First-principles data

At the r2SCAN+rVV10 level, a (201)-oriented Au2TlBi4 surface in P42/mnm (remark: perhaps lowered by a distortion) shows a γ_surf of 0.46 J/m².
According to DFT (r2SCAN), a (100)-oriented MgNb2O6 surface in P42/mnm has a γ_surf of 1.04 J/m².
According to DFT (r2SCAN), the (100) surface of Hf6Os7Al16 in Fm-3m has a γ_surf of 2.08 J/m².
According to DFT (r2SCAN), a (10-1)-oriented Hf2CuSi2 surface in C2/m has a γ_surf of 2.09 J/m².
According to DFT (r2SCAN), a (130)-oriented Sr4ZnO5 surface in I4 has a γ_surf of 0.49 J/m².
According to DFT (r2SCAN), a (130)-oriented MgPd2In3 surface in Cmcm has a γ_surf of 1.00 J/m².
At the DFT (r2SCAN) level, a (001)-oriented PbAl2S4 surface in Cccm shows a γ_surf of 0.24 J/m².
At the r2SCAN+rVV10 level, a (001)-oriented Cu2ZnSiTe2Se2 surface in Fmm2 (remark: may be polar) shows a γ_surf of 1.01 J/m².
According to r2SCAN+rVV10, a (130)-oriented Y4CdS2 surface in Cmcm has a γ_surf of 1.03 J/m².
At the DFT (r2SCAN) level, a (111)-oriented Bi16Mg7ScO48 surface in Fmmm shows a γ_surf of 1.28 J/m².
According to r2SCAN+U, a (100)-oriented Ni2Ge3O8 surface in C2/m has a γ_surf of 0.69 J/m².
At the DFT (r2SCAN) level, the (110) surface of Mo2OsB2 in Pnnm shows a γ_surf of 3.00 J/m².
According to DFT (r2SCAN), a (111)-oriented alpha-PbO2-type MgF2 surface has a γ_surf of 0.83 J/m².
At the r2SCAN+rVV10 level, a (100)-oriented ZrTa2C surface in Cmmm shows a γ_surf of 2.58 J/m².
At the r2SCAN+rVV10 level, the (10-2) surface of MgGeBr4 in P2/m shows a γ_surf of 0.20 J/m².
According to r2SCAN+rVV10, a (001)-oriented AgZnGaTe3 surface in C222 has a γ_surf of 0.45 J/m².
At the DFT (r2SCAN) level, a (310)-oriented Rh4Al13 surface in C2/m shows a γ_surf of 1.34 J/m².
According to r2SCAN+rVV10, a (100)-oriented BaCu2O2 surface in I41/amd has a γ_surf of 0.79 J/m².
According to DFT (r2SCAN), a (201)-oriented Ca8Mg8GeO4(AsO4)7F8 surface in C2 (remark: may be polar) has a γ_surf of 0.77 J/m².
At the DFT (r2SCAN) level, a (11-26)-oriented Zr2Ti3Os surface in R-3m shows a γ_surf of 2.24 J/m².
According to DFT (r2SCAN), a (0001)-oriented RbScO2 surface in R-3m has a γ_surf of 0.62 J/m².
At the DFT (r2SCAN) level, the (100) surface of Hf2Ti3Ga4 in Cmcm shows a γ_surf of 1.65 J/m².
At the DFT (r2SCAN) level, a (102)-oriented Sc2CuGa3 surface in Pmm2 shows a γ_surf of 1.23 J/m².
According to DFT (r2SCAN), a (201)-oriented La2Ga4O9 surface in Pbam has a γ_surf of 0.83 J/m².
At the r2SCAN+rVV10 level, the (10-10) surface of LiAl5 in P6/mmm (remark: perhaps lowered by a distortion) shows a γ_surf of 0.78 J/m².
At the r2SCAN+rVV10 level, a (10-14)-oriented CdAlSbTe surface in R3m shows a γ_surf of 0.69 J/m².
At the DFT (r2SCAN) level, a (100)-oriented Mn5Fe2 surface in C2/c shows a γ_surf of 1.92 J/m².
According to DFT (r2SCAN), the (011) surface of Pd13B2 in P-1 has a γ_surf of 1.67 J/m².
According to DFT (r2SCAN), a (10-1)-oriented CaGeO3 surface in C2/c has a γ_surf of 0.69 J/m².
At the DFT (r2SCAN) level, a (11-20)-oriented α-GaN surface shows a γ_surf of 1.96 J/m².
At the DFT (r2SCAN) level, a (001)-oriented Ca3Al2P4 surface in C2/c shows a γ_surf of 0.80 J/m².
At the DFT (r2SCAN) level, a (11-20)-oriented K2(N3)Br surface in R-3m shows a γ_surf of 0.18 J/m².